Computed values

2H-AlAuO2 / HSE06 with spin-orbit coupling / calculated bandgap 1.72 eV
triclinic B8Ca23HgO24Sb8 (P1) / r2SCANh / calculated bandgap 1.07 eV
B3AsP2 (P3m1) / an optimally tuned hybrid with spin-orbit coupling / calculated bandgap 1.65 eV
ZnNi3O4 (I4/mmm) / hybrid DFT (HSE06) / calculated bandgap 3.84 eV
CsY4Th3As6Te2 (R-3m) / DFT (r2SCAN) / calculated bandgap 0.00 eV
Ac2MgHfTe6 (P21/c) / hybrid DFT (HSE06) / calculated bandgap 1.43 eV
Na2Ba3HgPo2Te2 (R-3m) / G0W0 with spin-orbit coupling / calculated bandgap 1.87 eV
K2HgGeSe4 (I-42m) / hybrid DFT (HSE06) / calculated bandgap 2.37 eV